compound & space group & case & measured & theory & remark & result \\
\hline
AlGeP & P3m1 & at 600 K & - & DFT-r2SCAN & - & κph 21 W/(m K); κ_lat without phonon-isotope scattering 22 W/(m K); κ_lat (grain size 100 nm) 11 W/(m K); lattice thermal diffusivity 11 mm²/s; volumetric specific heat at constant volume 1.86 MJ/(m³ K); anharmonic phonon linewidth as a percentage of phonon frequency (weighted by heat capacity) 0.85 \\
rhombohedral FeSO3 (iron(II) sulfite) & No. 148 & - & - & r2SCAN+U & - & vibrational Helmholtz free energy at 50 K 76 meV/atom; vibrational Helmholtz free energy at 100 K 75 meV/atom; vibrational Helmholtz free energy at 200 K 65 meV/atom; vibrational Helmholtz free energy at 298 K 49 meV/atom; vibrational Helmholtz free energy at 600 K -35 meV/atom; vibrational Helmholtz free energy at 1000 K -200 meV/atom \\
rhombohedral SrC2O2N2 (strontium cyanate) & No. 161 & n-type carriers & - & HSE06 + spin-orbit coupling & - & Seebeck coefficient S at T = 900 K and doping concentration 1e+18 cm⁻³ -793 μV/K; Seebeck coefficient S at T = 900 K and doping concentration 1e+19 cm⁻³ -594 μV/K; Seebeck coefficient S at T = 900 K and doping concentration 1e+20 cm⁻³ -396 μV/K; Seebeck coefficient S at T = 900 K and doping concentration 1e+21 cm⁻³ -198 μV/K \\
LaRuRhGa2 & I-4m2 & - & - & DFT-r2SCAN & - & bulk resistivity at room temperature 54 μΩ cm \\
Ag2NiGaF8 & P2/m & - & - & DFT-HSE06 & - & ion-clamped dielectric constant 4.27; n 2.07; birefringence δ 1.244; sub-gap reflectivity R 0.121; electronic dipole polarizability 20.0 Å³ per formula unit \\
SmCrS3 & Pnma & - & - & r2SCAN and PBEsol+U & - & ion-clamped dielectric constant 12.2; vibrational part of the static dielectric constant 9.49; n 3.49; birefringence δ 0.377; sub-gap reflectivity R 0.308; electronic dipole polarizability 17.6 Å³ per formula unit \\
tetragonal Ti5Ru4Zn & No. 123 & - & - & DFT-r2SCAN & - & λep 0.13; relative contribution of the three lowest phonon branches to λ 11 %; critical temperature for superconductivity 0.00 K; anisotropic Tc 0.00 K; electronic specific heat coefficient γ including electron-phonon enhancement 6.0 mJ/(K² mol of formula units); N_↑(EF) + N_↓(EF) 0.23 per eV per atom \\
ZnCoO3 & C2/c & - & - & r2SCAN+U & without LO-TO splitting & highest optical phonon frequency at Γ 723 cm^-1 \\
K2Cr2O7 & C2/c & - & K2Cr2O7 (P-1): refractive index 1.738 (at 589 nm) & DFT-HSE06 & - & ion-clamped dielectric constant 2.76; n 1.66; birefringence δ 0.094; sub-gap reflectivity R 0.062; electronic dipole polarizability 15.6 Å³ per formula unit \\
monoclinic neodymium phosphate & - & - & - & DFT-r2SCAN & - & highest infrared-active longitudinal optical mode frequency 1176 cm^-1 \\
B8 barium oxide & - & temperature: 300 K & - & DFT-r2SCAN & - & 50% quantile of the κL-weighted phonon frequency distribution 72 cm^-1; 90% quantile of the κL-weighted phonon frequency distribution 225 cm^-1 \\
HgAs2O6 & P-31m & at 600 K & - & DFT-r2SCAN & - & κph 4.4 W/(m K); κ_lat without phonon-isotope scattering 4.4 W/(m K); κ_lat (grain size 100 nm) 3.9 W/(m K); lattice thermal diffusivity 1.3 mm²/s; volumetric specific heat at constant volume 3.26 MJ/(m³ K); anharmonic phonon linewidth as a percentage of phonon frequency (weighted by heat capacity) 2.5 \\
GdNi2B2C & I4/mmm & - & - & DFT-PBEsol & - & electron-phonon coupling strength in the minority spin channel 0.47; spin-resolved λtr for the minority channel 0.56 \\
tetragonal Ag5BiF8 & No. 119 & - & - & DFT-r2SCAN & - & frequency of the strongest IR mode 181 cm^-1; absolute infrared intensity of the most intense band 1150 km/mol; sum of infrared (IR) band intensities 3512 km/mol; highest infrared-active longitudinal optical mode frequency 339 cm^-1 \\
tetradymite-type Bi2Te2Se & - & n-type carriers & - & HSE06 + spin-orbit coupling & - & (S²σ/τ)_max at T = 900 K subject to abs(S) ≥ 100 μV/K 15 ×10¹⁰ W/(m K² s) \\
monoclinic BiAl(BO3)2 & No. 5 & - & - & DFT-r2SCAN & - & vibrational Helmholtz free energy at 50 K 100 meV/atom; vibrational Helmholtz free energy at 100 K 98 meV/atom; vibrational Helmholtz free energy at 200 K 89 meV/atom; vibrational Helmholtz free energy at 298 K 74 meV/atom; vibrational Helmholtz free energy at 600 K -3 meV/atom; vibrational Helmholtz free energy at 1000 K -154 meV/atom \\